First-principles data

AuBiF4 (space group I41/amd, No. 141) was studied in r2SCAN+D4, where its ΔEf equals -1.8 eV atom⁻¹.
Within DFT (PBEsol), Hf3VN (space group Pm-3m, No. 221) is found to have a ΔEf of -0.6 eV atom⁻¹.
Within BLYP, InGaAl2Sb4 (space group I-4) (remark: doubtful: it includes the strain energy of another functional's geometry) is found to have a ΔEf of -0.3 eV atom⁻¹.
LiFe2IO6 (space group R3, No. 146) was studied in WC (remark: doubtful: it includes the strain energy of another functional's geometry), where its ΔEf equals -1.1 eV atom⁻¹.
Within PET-OMat-S (machine-learned potential), NbW3Mo6 (space group Amm2, No. 38) is found to have a ΔEf of 0.0 eV atom⁻¹.
Within optB86b-vdW, BaNi (space group P63/mmc, No. 194) (remark: doubtful: it includes the strain energy of another functional's geometry) is found to have a ΔEf of 0.0 eV atom⁻¹.
Y4Lu2WO12 (space group P-1, No. 2) was studied in DFT (PBEsol), where its ΔEf equals -3.4 eV atom⁻¹.
Cr5Al4Si (space group P4/mmm, No. 123) was studied in DFT (PBEsol), where its ΔEf equals 0.0 eV atom⁻¹.
Cd2Au3Si (space group R-3m, No. 166) was studied in r2SCAN meta-GGA, where its ΔEf equals 0.0 eV atom⁻¹.
Within r2SCAN meta-GGA, Mg3Pt2ZnSi2 (space group P3m1, No. 156) is found to have a ΔEf of -0.6 eV atom⁻¹.
Within r2SCAN+rVV10, Pb3Zn3Te4Se2 (space group P1) is found to have a ΔEf of -0.4 eV atom⁻¹.
Zr3AlC (space group Pm-3m) was studied in DFT (PBEsol), where its ΔEf equals -0.6 eV atom⁻¹.
Within r2SCAN meta-GGA, Cu2CdSiSeTe3 (space group Cm, No. 8) is found to have a ΔEf of -0.3 eV atom⁻¹.
Within AM05, Ba3SrNb2O9 (space group P-3m1, No. 164) is found to have a ΔEf of -2.9 eV atom⁻¹.
Within DFT-LDA, Sc2SiGeTe6 (space group R3, No. 146) is found to have a ΔEf of -0.7 eV atom⁻¹.
Within AM05, LiScAuAl (space group F-43m, No. 216) is found to have a ΔEf of -0.7 eV atom⁻¹.
Pb5Mg2S5Se2 (space group R3m, No. 160) was studied in MACE-MPA-0 (machine-learned potential), where its ΔEf equals -0.7 eV atom⁻¹.
LaSc2NO2 (space group P-3m1, No. 164) was studied in DFT (PBEsol), where its ΔEf equals -2.7 eV atom⁻¹.
RbAgC2 (space group P4/mmm) was studied in SevenNet-0 (machine-learned potential), where its ΔEf equals 0.3 eV atom⁻¹.
Mg2YAs2 (space group P-3m1, No. 164) was studied in HSE06 hybrid DFT, where its ΔEf equals -1.0 eV atom⁻¹.
InGaTeS2 (space group Cmc21, No. 36) was studied in PBEsol+D3(BJ), where its ΔEf equals -0.6 eV atom⁻¹.
Be3HgZn2Te6 (space group P3m1, No. 156) was studied in DFT (PBEsol), where its ΔEf equals -0.3 eV atom⁻¹.
TaTiGe2Si2 (space group C2/m) was studied in SOGGA, where its ΔEf equals -0.5 eV atom⁻¹.
Within HSE06 hybrid DFT, Sr2Au3Ge (space group R-3m, No. 166) is found to have a ΔEf of -0.5 eV atom⁻¹.